DFT results

Formula & System & Method & Remark & Result \\
\hline
clean Si(001)-2×1, strained by −3.0% in its plane & reaction Ge2H6(g) → GeH3* + GeH3* (dissociative adsorption; the two halves go to facing atoms of two dimer rows) at whichever two nearby dimer atoms give the lowest path (bare Si and bare Si), 2.22 nm² cell & transition-state theory on HSE06-D3(BJ)//r2SCAN+rVV10 & r2SCAN+rVV10 missed its lab check on barriers; a state with two lone dangling bonds may have a lower, spin-polarized form & log10 of the reaction rate per free site in s⁻¹ from the gas at 1 Torr and 400 °C 3.3; log10 of the reaction rate per free site in s⁻¹ from the gas at 1 Torr and 600 °C 3.0; log10 of the reaction rate per free site in s⁻¹ from the gas at 1 Torr and 800 °C 2.9; log10 of the reaction rate per free site in s⁻¹ from the gas at 1 Torr and 1000 °C 2.8; log10 of the surface reaction rate constant in s⁻¹, starting from the adsorbed state, at 400 °C 7.8; log10 of the surface reaction rate constant in s⁻¹, starting from the adsorbed state, at 600 °C 8.9 \\
(0001) face of alpha-quartz SiO2 bearing 9.7 geminal silanols per square nanometer & etch step (*O)2Si(OH)2 + H3PO4(g) → (*O)Si(OH)2(OPO(OH)2) + *OH (H3PO4 breaking the Si-O back bond), 1.44 nm² cell & transition-state theory on r2SCAN+rVV10 & this method missed its lab check on barriers & log10 of the reaction rate per free site in s⁻¹ from the gas phase at 1 Torr and 250 °C -8.9; log10 of the reaction rate per free site in s⁻¹ from the gas phase at 1 Torr and 600 °C -5.7; log10 k (k in s⁻¹, reaction from the adsorbed state, 25 °C) -19.1; log10 k (k in s⁻¹, reaction from the adsorbed state, 250 °C) -6.1; log10 k (k in s⁻¹, reaction from the adsorbed state, 600 °C) 0.8 \\